{"formula": "amorphous InGaZnO_x (In/Ga/Zn molar ratio 1/3/6)", "case": "Zn atom (bonded to 4 O; 3.07 Å from the defect) at interstitial H (charge +1; as a hydroxyl; nearest metals Zn at 2.3 Å, Zn at 2.4 Å, Ga at 2.5 Å, Zn at 2.6 Å and Ga at 2.7 Å)", "xc": "LAK on r2SCAN geometries", "remark": "such values missed their lab check; a learned potential made the glass", "⁶⁷Zn quadrupole coupling constant (C_Q) [MHz]": -15.9}
{"formula": "substrate-free HfO2 film 6 cation layers thick, cut parallel to the (111) plane of the monoclinic P21/c crystal", "case": "2 substitutional La (Hf site, central layers) and 1 V_O per 49 Å² supercell, clean slab", "xc": "PBEsol on r2SCAN+rVV10 geometries", "remark": "not checked against measurements", "ΔE_sol(La) (hex. La2O3 in, monoclinic HfO2 out) [eV per La]": 0.848, "absolute value of the change in the vacuum potential jump on dopant incorporation [eV]": 0.12}
{"formula": "baddeleyite (ZrO2)", "case": "hydrogen in an interstitial position paired with a substitutional aluminum impurity at the zirconium site, charge -1, spin 1/2, about C1 symmetry, nucleus: Zr with 7 O at 2.03 to 2.31 Å, 3.92 Å from the atom with the most spin", "xc": "HSE06", "remark": "this charge is never the stable one", "Voronoi atomic spin population ρ [electrons]": 0.028, "spin-up minus spin-down s occupation in the atom's PAW sphere [electrons]": 0.002, "Nd↑ − Nd↓ in the atom's PAW sphere [electrons]": 0.023}
{"formula": "BAs", "sg": "F-43m", "case": "Au on B's site at the B core of the 30° Shockley partial, Burgers vector 1/6⟨112⟩, line along ⟨110⟩, glide plane (111), core structure: glide set, with its core atoms paired along the line, one defect per 13.5 Å of line", "xc": "r²SCAN", "remark": "not checked against measurements", "bulk defect level (+1/0) above Ev [eV]": 0.11, "bulk defect level (0/-1) above Ev [eV]": 0.53, "bulk defect level (-1/-2) above Ev [eV]": 1.12}
{"formula": "lone W adatom at a square-microfaceted A step on Re(0001)", "xc": "r2SCAN+rVV10", "adsorption energy difference between the foot of the step and the terrace (step minus terrace, negative if the step is favored) [eV]": -1.205}
{"formula": "wurtzite AlN", "sg": "P63mc", "case": "Ge on Al's site next to interstitial H, charge -1, spin 1/2, about Cs symmetry, nucleus: H with 1 Ge at 1.66 Å and 2 Al at 1.85 Å, part of the defect, 1.66 Å from the atom with the most spin", "xc": "DD-PBE0 on HSE06 geometries", "remark": "this charge is never the stable one", "¹H isotropic hyperfine coupling constant [MHz]": 2.31, "¹H dipolar hyperfine coupling T (A∥ = a_iso + 2T) [MHz]": 2.53, "Voronoi atomic spin population ρ [electrons]": 0.006}
{"formula": "gaseous Pt(N(CH3)2)F5", "xc": "r2SCAN-D4//ωB97X-D3(BJ)", "remark": "spin-contaminated; a species has a lower, rearranged form; strong spin-orbit coupling is left out", "singlet–triplet energy difference (triplet minus singlet) [kJ/mol]": 20.2}
{"formula": "pristine InP(110)", "case": "surface P atom (bonded to 2 In, and to O of the adsorbate; 1.3 Å above the adsorbate-free surface's top heavy atom) beside intact adsorbed O2, areal coverage of 0.68 per square nanometer", "xc": "HSE06 ΔSCF on r2SCAN+rVV10 geometries", "remark": "its lab check passed, but had no case like this; a bond of the surface opens", "P 2p3/2 binding energy (referenced to the vacuum level of the adsorbate-free surface, calibrated to one measured line) [eV]": 134.34, "P 2p3/2 chemical shift referenced to the substrate's own P 2p3/2 line [eV]": 1.00}
{"formula": "tungsten grain boundary diffusion in fcc iridium at the Σ9 (221)[1-10] symmetric tilt GB", "xc": "r²SCAN", "remark": "this method missed its lab check", "activation energy for diffusion along [1-10] (including any defect formation energy) [eV]": 3.42, "activation energy for diffusion along [11-4] (including any defect formation energy) [eV]": 3.53, "activation energy in the easiest direction minus the bulk value [eV]": -1.45, "minimum Qgb plus segregation energy, relative to lattice diffusion [eV]": -1.65}
{"formula": "otherwise H-terminated 3C-SiC(001)-(2×1) surface", "case": "reaction SiHCl(g) → SiHCl* (addition to dangling bonds; the Si atom bridges the two sites) at the two atoms of one dimer (bare Si and bare Si), surface cell area 1.52 nm²", "xc": "r2SCAN+rVV10", "remark": "not checked against measurements; other bonds change too; the product isn't quite the equation's", "energy of reaction, from isolated reactants to product [eV]": -3.60}
{"formula": "a single Sn adatom at an A step (with a square microfacet) of Cu(111)", "xc": "r2SCAN+rVV10", "remark": "this method missed its lab check on metal adatoms", "ΔE_ads at the bottom of the step, from the free atom (negative for exothermic adsorption) [eV]": -4.539}
{"formula": "amorphous InGaZnO_x (In/Ga/Zn molar ratio 3/2/1)", "case": "Ga atom (bonded to 5 O; 3.19 Å from the defect) at interstitial H (charge -1; as a hydroxyl; nearest metals Ga at 2.4 Å, In at 2.8 Å, In at 3.0 Å, In at 3.2 Å and Ga at 3.2 Å)", "xc": "LAK on r2SCAN geometries", "remark": "such values missed their lab check; a learned potential made the glass; it may ionize in a larger cell; metals trap two of the electrons, and in HSE06 such forms are almost never as stable as charge +1; includes a lasting rearrangement of the glass; the sign means little, as η is near 1", "⁷¹Ga NMR quadrupolar coupling parameter C_Q [MHz]": 23.7}
{"formula": "HfO2/SiO2 on Si0.75Ge0.25(001) pseudomorphically strained to Si", "case": "Hf atom (bonded to 6 O at 1.97 to 2.20 Å; 4.9 Å into the amorphous HfO2 from the SiO2/HfO2 interface nearest the channel's upper face) in a stack", "xc": "PBEsol ΔSCF on HSE06 geometries", "remark": "atoms' shifts narrowly missed their lab check; one small model of the interface; the alloy is an ordered stand-in; a final state kept from drawing electrons into an empty level; the frozen core made Hf's shifts 21% too large in test molecules", "Hf 4f chemical shift from the average binding energy in the bulk-like region of the amorphous HfO2 [eV]": 0.05, "initial-state (IS) term of the Hf 4f core-level shift (CLS) with the mean line inside the amorphous HfO2 taken as zero [eV]": 0.06, "final-state contribution to the Hf 4f core-level shift relative to the mean line inside the amorphous HfO2 [eV]": -0.01}
{"formula": "bare TiN(100)", "case": "I atom (bonded to Ti of the surface; one of 4 alike) of intact adsorbed SiI4, coverage 0.86 per nm²", "xc": "PBEsol ΔSCF on r2SCAN+rVV10 geometries", "remark": "its lab check passed, but had no case like this; partly dissociated, with a bond stretched by over 18%; at best metastable, as a reacted form is lower", "I 3d5/2 BE (vs. EF, one-point calibration to experiment) [eV]": 619.14}
{"formula": "reaction Al(CH3CH(CH2)CH3)3* → Al(CH3CH(CH2)CH3)2* + CH3CH(CH2)CH3* on Al/Ni-terminated NiAl(110) precovered with 2.4 Me-amd per nm²", "case": "1.64 nm² cell, Me-amd: N,N'-dimethylacetamidinate", "xc": "harmonic transition-state theory on r2SCAN+rVV10//rev-vdW-DF2", "remark": "the same calculation in rev-vdW-DF2 missed its lab check on clean surfaces' barriers; the layer rearranges into a higher form than its reference, and a lower one may exist; any barrier to entering the layer is left out; may be too fast, as any rise to the separated fragments isn't counted", "log10 of the reactive sticking probability at 300 °C, assuming no blocking by the layer": -5.8}
{"formula": "Ga1 P1", "case": "substitutional chromium impurity at the gallium site, charge 0, spin 3/2, about C3v symmetry, nucleus: P with 4 Ga at 2.36 to 2.37 Å, 5.93 Å from the atom with the most spin, mean of 6 alike", "xc": "PBEsol on HSE06 geometries", "Voronoi atomic spin population ρ [electrons]": -0.009}